Simulation summary

- BaPd2P2 in I4/mmm: rSCAN density of states within about 0.2 eV of the Fermi level 0.635 states/eV per atom
- BaPdO3 in Pm-3m: WC density of states within about 0.2 eV of the Fermi level 1.135 states/eV per atom, energy relative to the P63mc structure 138.0 meV/atom
- ordered Ba0.5Sr0.5F in R-3m, +3% biaxial strain in the (0001) plane, other dimensions held: optB86b-vdW density of states within about 0.2 eV of the Fermi level 0.271 states/eV per atom, mean Fermi velocity 2.652 10⁵ m/s, energy relative to the unstrained cell 11.56 meV/atom, mean in-plane stress, positive in tension 2.240 GPa
- CoCu5 in P4/mmm, +2.25% uniaxial strain along [001]: GGA-PBEsol density of states within about 0.2 eV of the Fermi level 0.585 states/eV per atom, spin polarisation near the Fermi level -48.15 %, largest spin moment on one atom 1.634 μB, energy relative to the unstrained cell 2.029 meV/atom, uniaxial stress, positive in tension 2.568 GPa
- TiAu4 in I4/m: r²SCAN-L density of states within about 0.2 eV of the Fermi level 0.732 states/eV per atom
- CsAgAsCl6 in C2, +1% uniaxial strain along [001]: WC (remark: doubtful: the average over energy may be far from the value at the Fermi level itself, and can even change the other way) density of states within about 0.2 eV of the Fermi level 0.581 states/eV per atom
- Ni2CuAl in P4/mmm: r²SCAN density of states within about 0.2 eV of the Fermi level 0.259 states/eV per atom, mean Fermi velocity 4.555 10⁵ m/s, Drude plasma energy (mean over directions) 4.054 eV, Drude plasma energy (in the basal plane) 3.495 eV, Drude plasma energy (along c) 4.987 eV, resistivity times mean free path, ρλ (mean over directions) 18.14 10⁻¹⁶ Ω m²
- FeGa2Si in P63/mmc, -3.6% biaxial strain in the (0001) plane, other dimensions held: HISS density of states within about 0.2 eV of the Fermi level 0.233 states/eV per atom, energy relative to the unstrained cell 58.61 meV/atom, mean in-plane stress, positive in tension -22.05 GPa
- PdNi2InSb in P3m1: GGA-PBEsol density of states within about 0.2 eV of the Fermi level 0.534 states/eV per atom
- Co4AlIn2Ge in Pmmm: optB88-vdW density of states within about 0.2 eV of the Fermi level 0.508 states/eV per atom, spin polarisation near the Fermi level 32.59 %, largest spin moment on one atom 0.587 μB
- IrZnIn2 in P63/mmc: HSEsol density of states within about 0.2 eV of the Fermi level 0.183 states/eV per atom
- Fe5Ga in Cmmm, +1.6% biaxial strain in the (001) plane: LDA density of states within about 0.2 eV of the Fermi level 0.986 states/eV per atom, spin polarisation near the Fermi level -18.66 %, largest spin moment on one atom 2.345 μB